Relaxed structures from a DFT study of CH2NCCH adsorbed on Al/Cu-terminated θ-CuAl2(101)

They can include metastable forms and reference structures, such as a clean host or a free molecule. Learned potentials proposed many of the starting structures, and made any amorphous part.

A slab (Al48C3Cu24H3N), relaxed in rev-vdW-DF2 with the first 30 atoms held:
79
Lattice="12.0884 0 0 -3.0221 11.6434 0 0 0 22.5" pbc="T T F"
Al 3.979 2.763 6
Al 10.023 2.763 6
Al 0.957 6.644 6
Al 7.001 6.644 6
Al -2.065 10.525 6
Al 3.979 10.525 6
Cu 0 1.254 6.348
Cu 6.044 1.254 6.348
Cu 3.022 5.135 6.348
Cu 9.066 5.135 6.348
Cu 0 9.016 6.348
Cu 6.044 9.016 6.348
Al 0.957 3.626 6.696
Al 7.001 3.626 6.696
Al 3.979 7.507 6.696
Al 10.023 7.507 6.696
Al 0.957 11.388 6.696
Al 7.001 11.388 6.696
Al 2.065 1.235 7.896
Al 8.11 1.235 7.896
Al -0.957 5.116 7.896
Al 5.088 5.116 7.896
Al 2.065 8.997 7.896
Al 8.11 8.997 7.896
Cu 3.022 3.607 8.244
Cu 9.066 3.607 8.244
Cu 0 7.488 8.244
Cu 6.044 7.488 8.244
Cu 3.022 11.369 8.244
Cu 9.066 11.369 8.244
Al 5.067 2.085 8.585
Al 11.143 2.077 8.636
Al 8.057 5.947 8.592
Al 2.065 5.968 8.607
Al -0.992 9.826 8.582
Al 5.078 9.854 8.591
Al 10.012 7.444 9.745
Al 3.989 7.486 9.733
Al 0.975 11.31 9.698
Al 0.983 3.602 9.763
Al 6.995 3.571 9.811
Al 7.02 11.319 9.767
Cu 9.056 2.034 10.143
Cu -0.032 5.941 10.121
Cu 3.01 9.803 10.133
Cu 9.041 9.796 10.147
Cu 2.984 2.055 10.188
Cu 5.991 5.923 10.193
Al 7.074 0.441 10.475
Al 0.945 0.487 10.532
Al 3.977 4.377 10.485
Al 10.026 4.373 10.483
Al 6.976 8.246 10.526
Al 0.961 8.272 10.482
Al 5.096 1.928 11.519
Al 8.083 5.872 11.583
Al -1.017 9.713 11.647
Al 11.071 2.021 11.695
Al 1.982 5.894 11.652
Al 5.01 9.721 11.71
Cu 3.07 0.344 11.927
Cu 9.11 0.394 12.041
Cu -0.025 4.333 11.985
Cu 2.996 8.203 12.014
Cu 9.075 8.171 12.034
Cu 6.076 4.248 12.133
Al 1.659 2.576 12.33
Al -1.35 6.412 12.342
Al 4.64 6.478 12.308
Al 7.725 2.442 12.352
Al 7.691 10.235 12.35
Al 1.669 10.256 12.361
C 5.181 5.229 13.787
C 4.163 4.419 14.17
C 2.414 2.614 14.26
N 3.157 3.817 14.405
H 3.042 1.734 14.479
H 5.917 5.515 14.545
H 1.554 2.622 14.945

A slab (Al48C3Cu24H3N), relaxed in rev-vdW-DF2 with the first 30 atoms held:
79
Lattice="12.0884 0 0 -3.0221 11.6434 0 0 0 22.5" pbc="T T F"
Al 3.979 2.763 6
Al 10.023 2.763 6
Al 0.957 6.644 6
Al 7.001 6.644 6
Al -2.065 10.525 6
Al 3.979 10.525 6
Cu 0 1.254 6.348
Cu 6.044 1.254 6.348
Cu 3.022 5.135 6.348
Cu 9.066 5.135 6.348
Cu 0 9.016 6.348
Cu 6.044 9.016 6.348
Al 0.957 3.626 6.696
Al 7.001 3.626 6.696
Al 3.979 7.507 6.696
Al 10.023 7.507 6.696
Al 0.957 11.388 6.696
Al 7.001 11.388 6.696
Al 2.065 1.235 7.896
Al 8.11 1.235 7.896
Al -0.957 5.116 7.896
Al 5.088 5.116 7.896
Al 2.065 8.997 7.896
Al 8.11 8.997 7.896
Cu 3.022 3.607 8.244
Cu 9.066 3.607 8.244
Cu 0 7.488 8.244
Cu 6.044 7.488 8.244
Cu 3.022 11.369 8.244
Cu 9.066 11.369 8.244
Al 5.079 2.075 8.637
Al 11.102 2.073 8.598
Al 2.011 5.947 8.587
Al 8.115 5.968 8.607
Al 5.05 9.827 8.576
Al -0.973 9.863 8.586
Al 3.964 7.446 9.734
Al 10.033 7.503 9.725
Al 7.016 11.308 9.68
Al 0.957 3.56 9.769
Al 7.029 3.59 9.754
Al 0.96 11.324 9.767
Cu 6.013 5.932 10.113
Cu 2.987 9.796 10.138
Cu 9.05 9.815 10.143
Cu 2.974 2.026 10.152
Cu 9.061 2.045 10.223
Cu -0.056 5.943 10.189
Al 0.888 0.511 10.532
Al 6.965 0.485 10.51
Al 10.066 4.327 10.467
Al 3.982 4.372 10.478
Al 0.926 8.265 10.517
Al 7.028 8.255 10.472
Al 2.069 5.914 11.568
Al 8.009 5.858 11.645
Al 5.019 9.657 11.629
Al 4.989 2.018 11.715
Al -1.035 9.741 11.681
Cu 9.049 0.256 11.887
Al 10.982 1.974 11.936
Cu 3.033 0.395 12.033
Cu 0.163 4.323 12.04
Cu 6.005 4.331 11.99
Cu 3.02 8.185 12.034
Cu 9.056 8.188 12.015
Al 7.651 2.56 12.309
Al -1.493 6.366 12.293
Al 4.715 6.444 12.327
Al 1.633 10.248 12.345
Al 1.648 2.428 12.357
Al 7.726 10.255 12.357
N 10.095 2.822 13.702
C -0.922 5.137 13.837
C 10.601 3.951 13.903
C 8.724 2.456 14.068
H 8.732 1.435 14.478
H -0.272 5.491 14.643
H 8.313 3.152 14.816

A slab (Al48C3Cu24H3N), relaxed in rev-vdW-DF2 with the first 30 atoms held:
79
Lattice="12.0884 0 0 -3.0221 11.6434 0 0 0 22.5" pbc="T T F"
Al 3.979 2.763 6
Al 10.023 2.763 6
Al 0.957 6.644 6
Al 7.001 6.644 6
Al -2.065 10.525 6
Al 3.979 10.525 6
Cu 0 1.254 6.348
Cu 6.044 1.254 6.348
Cu 3.022 5.135 6.348
Cu 9.066 5.135 6.348
Cu 0 9.016 6.348
Cu 6.044 9.016 6.348
Al 0.957 3.626 6.696
Al 7.001 3.626 6.696
Al 3.979 7.507 6.696
Al 10.023 7.507 6.696
Al 0.957 11.388 6.696
Al 7.001 11.388 6.696
Al 2.065 1.235 7.896
Al 8.11 1.235 7.896
Al -0.957 5.116 7.896
Al 5.088 5.116 7.896
Al 2.065 8.997 7.896
Al 8.11 8.997 7.896
Cu 3.022 3.607 8.244
Cu 9.066 3.607 8.244
Cu 0 7.488 8.244
Cu 6.044 7.488 8.244
Cu 3.022 11.369 8.244
Cu 9.066 11.369 8.244
Al 5.058 2.073 8.598
Al 11.123 2.075 8.637
Al 8.055 5.947 8.587
Al 2.071 5.968 8.607
Al -0.993 9.827 8.576
Al 5.071 9.862 8.586
Al 10.009 7.446 9.734
Al 3.989 7.503 9.725
Al 0.972 11.308 9.68
Al 0.985 3.589 9.754
Al 7.001 3.56 9.768
Al 7.005 11.323 9.766
Cu -0.03 5.932 10.113
Cu 3.006 9.815 10.142
Cu 9.031 9.796 10.138
Cu 3.018 2.045 10.223
Cu 9.02 2.026 10.151
Cu 5.989 5.943 10.188
Al 0.921 0.485 10.51
Al 6.934 0.51 10.532
Al 4.022 4.327 10.467
Al 10.027 4.372 10.478
Al 0.984 8.255 10.473
Al 6.971 8.265 10.517
Al 1.966 5.858 11.645
Al 8.114 5.914 11.568
Al -1.025 9.658 11.629
Al 11.035 2.019 11.716
Al 5.009 9.741 11.681
Cu 3.005 0.257 11.886
Al 4.942 1.971 11.932
Cu 9.078 0.394 12.033
Cu -0.038 4.331 11.991
Cu 6.209 4.322 12.037
Cu 3.011 8.189 12.015
Cu 9.065 8.185 12.034
Al 1.611 2.562 12.309
Al -1.328 6.445 12.327
Al 4.553 6.369 12.293
Al 7.677 10.248 12.345
Al 7.697 2.429 12.356
Al 1.682 10.256 12.357
N 4.059 2.822 13.698
C 5.127 5.139 13.835
C 4.568 3.949 13.896
C 2.688 2.458 14.067
H 2.695 1.437 14.477
H 5.781 5.49 14.639
H 2.281 3.156 14.815

A slab (Al48C3Cu24H3N), relaxed in rev-vdW-DF2 with the first 30 atoms held:
79
Lattice="12.0884 0 0 -3.0221 11.6434 0 0 0 22.5" pbc="T T F"
Al 3.979 2.763 6
Al 10.023 2.763 6
Al 0.957 6.644 6
Al 7.001 6.644 6
Al -2.065 10.525 6
Al 3.979 10.525 6
Cu 0 1.254 6.348
Cu 6.044 1.254 6.348
Cu 3.022 5.135 6.348
Cu 9.066 5.135 6.348
Cu 0 9.016 6.348
Cu 6.044 9.016 6.348
Al 0.957 3.626 6.696
Al 7.001 3.626 6.696
Al 3.979 7.507 6.696
Al 10.023 7.507 6.696
Al 0.957 11.388 6.696
Al 7.001 11.388 6.696
Al 2.065 1.235 7.896
Al 8.11 1.235 7.896
Al -0.957 5.116 7.896
Al 5.088 5.116 7.896
Al 2.065 8.997 7.896
Al 8.11 8.997 7.896
Cu 3.022 3.607 8.244
Cu 9.066 3.607 8.244
Cu 0 7.488 8.244
Cu 6.044 7.488 8.244
Cu 3.022 11.369 8.244
Cu 9.066 11.369 8.244
Al 5.076 2.088 8.588
Al 11.111 2.086 8.581
Al 2.066 5.958 8.61
Al 8.06 5.96 8.597
Al -0.971 9.839 8.616
Al 5.065 9.845 8.591
Al 0.97 3.546 9.749
Al 7.02 11.345 9.737
Al 6.999 3.58 9.768
Al 10.022 7.435 9.755
Al 4.004 7.464 9.782
Al 0.972 11.348 9.761
Cu 3.011 2.021 10.139
Cu 9.04 2.044 10.136
Cu -0.026 5.905 10.131
Cu 2.989 9.828 10.149
Cu 9.047 9.802 10.149
Cu 6.008 5.958 10.209
Al 0.982 0.49 10.504
Al 6.989 0.483 10.541
Al 4.017 4.318 10.473
Al 10.018 4.367 10.503
Al 0.857 8.311 10.452
Al 6.965 8.295 10.518
Al 11.107 1.996 11.625
Al 2.008 5.758 11.62
Al 5.026 1.982 11.695
Al 8.061 5.871 11.65
Al -1.012 9.806 11.731
Al 5.051 9.837 11.659
Cu 2.797 8.055 11.884
Cu 9.121 0.466 12.022
Cu -0.005 4.29 12.026
Cu 9.081 8.185 12.035
Cu 3.043 0.428 12.055
Cu 6.045 4.3 12.054
Al 1.683 2.538 12.337
Al 7.699 2.52 12.334
Al -1.366 6.384 12.336
Al 7.735 10.313 12.311
Al 4.62 6.323 12.388
Al 1.807 10.45 12.401
C 4.162 8.914 13.242
C 2.88 9.268 13.655
N 4.934 7.821 13.753
C 5.897 7.95 14.604
H 2.47 8.81 14.569
H 6.524 7.083 14.826
H 6.085 8.906 15.102
